Calculated properties

According to rev-vdW-DF2, AlHCl2 adsorbed on IrAl(110) exposing both Al and Ir atoms (remark: this method missed its lab check; a bond is so stretched that an adsorbate may be little more than its pieces) has an adsorption energy (negative if bound) of -3.05 eV and a formation energy (against Al(s), HCl(g) and H2(g)) of -4.71 eV.
According to r2SCAN on r2SCAN+rVV10 geometries, a surface Si atom (bonded to H and 3 Si; 0.3 Å below the adsorbate-free surface's top heavy atom) beside reacted trisilylamine (split into H8NSi3 (on Si) and H (on Si)) on bare Si(100), with buckled dimers (p(2×2)) (coverage 0.85 per nm²) (remark: other products may be lower) has a Bader charge of Si (ground state) of 0.60 e and a Bader charge of Si (with the core hole, counting its charge) of -0.69 e.
According to HSE, Cl_Te point defect in suspended monolayer 2H-WTe2 (remark: depends on the cell's size; not checked against measurements) has a formation energy when neutral (from Cl2 gas and solid Te) of 0.70 eV.
According to rev-vdW-DF2, the reaction Ni(acac)2* → Ni(acac)* + acac* on Al/Ni-terminated NiAl(110) precovered with 1.8 acac per nm² (1.64 nm² cell, acac: acetylacetonate) (remark: this method missed its lab check on clean surfaces' barriers; DFT didn't follow the whole path) has an activation barrier from the adsorbed reactant of 0.47 eV and an energy of the transition state relative to the gas-phase reactant of -1.14 eV.
At the PBE0-D3(BJ)//ωB97X-D3(BJ) level, gaseous Me2S2 (name: dimethyl disulfide) shows a vertical ionization energy of 8.75 eV and an adiabatic ionization energy of 7.86 eV.
At the PBE0-D3(BJ)//ωB97X-D3(BJ) level, the dissociation of gaseous Si(NCO)3 into Si(NCO)2 and NCO (remark: not checked against measurements) shows a bond dissociation energy at 0 K of 3.40 eV.
At the r2SCAN+rVV10 level, a free-standing Hf0.5Zr0.5O2 slab (parent phase: monoclinic P21/c, orientation: (011), cation layers: 16) (interleaved Hf and Zr atomic planes, adsorbate-free) (remark: this method missed its lab check) shows a change from the bulk in the spacing between cation layers 13 and 14 (counted from the face with the higher vacuum level) of -2.8 %, a change from the bulk in the spacing between cation layers 14 and 15 (counted from the face with the higher vacuum level) of 5.5 % and a change from the bulk in the spacing between cation layers 15 and 16 (counted from the face with the higher vacuum level) of -16.5 %.
At the PBE0-D3(BJ)//ωB97X-D3(BJ) level, the gas-phase ion-pair formation e⁻ + Co(CO)(NO)(PF3) → Co(NO)(PF3)⁻ + CO⁺ + e⁻ (remark: not checked against measurements) shows a thermochemical threshold energy at 0 K of 13.96 eV.